First-principles data

[TPSS] CuAu2Pd2 (space group C2/m) (remark: doubtful: it includes the strain energy of another functional's geometry): energy of formation = -0.09 eV per atom
[DFT (PBEsol)] MgZn2HgSTe3 (space group Amm2): energy of formation = -0.45 eV per atom
[MACE-MPA-0 (machine-learned potential)] Al3Sc2La (space group P4/mmm): energy of formation = -0.41 eV per atom
[HSE06 hybrid DFT] Zn6Ag5Au (space group Cmmm) (remark: doubtful: it includes the strain energy of another functional's geometry): energy of formation = -0.10 eV per atom
[r2SCAN+rVV10] ordered MoS0.5TeSe0.5 (space group Pm): energy of formation = -0.58 eV per atom
[DFT (PBEsol)] RuCeSi3 (space group I4mm): energy of formation = -0.75 eV per atom
[SG4] Ta2C (space group P-31m) (remark: doubtful: it includes the strain energy of another functional's geometry): energy of formation = -0.62 eV per atom [experiment: Ta2C (P-3m1): formation enthalpy = -203 kJ/mol, or -0.7013 eV/atom (298 K)]
[HSE06 hybrid DFT] Zn4RhIrCa2 (space group Amm2): energy of formation = -0.41 eV per atom
[DFT (PBEsol)] Co3Fe (space group I4/mmm): energy of formation = 0.03 eV per atom
[r2SCAN meta-GGA] NiPt5Fe6 (space group Immm): energy of formation = -0.30 eV per atom
[r2SCAN meta-GGA] Bi4AuPd2 (space group R-3m): energy of formation = -0.18 eV per atom
[DFT (PBEsol)] Ni12W2Re (space group I4/m): energy of formation = -0.12 eV per atom
[BLYP] Zn2CdSSe2 (space group I-4m2) (remark: doubtful: it includes the strain energy of another functional's geometry): energy of formation = -0.73 eV per atom
[PET-MAD-S 1.6 (machine-learned potential)] Y5LaSb6 (space group C2/m): energy of formation = -1.42 eV per atom
[r2SCAN+D3(BJ)] Mg4AlGa3S10 (space group Cm): energy of formation = -1.34 eV per atom
[PET-OMat-S (machine-learned potential)] HfTl2Cl4I2 (space group C2/m): energy of formation = -1.48 eV per atom